When a (1 0 0)-oriented tetragonal Cu₂ThSi₂ surface [P4/nmm] (d_slab = 8.2 Å) is calculated with r2SCAN+SOC (remark: doubtful: it includes the strain energy of another functional's geometry), the surface energy per unit area is 1.52 J/m^2. When a neutral Mg vacancy (site 1 of 3) in Mg3MnZn2O6 [P3m1] (36-atom cell) is calculated with HSE03 (remark: not the ground state), the net spin magnetization integrated over the cell is 13 Bohr magnetons and the maximum local spin moment is 3.652 Bohr magnetons.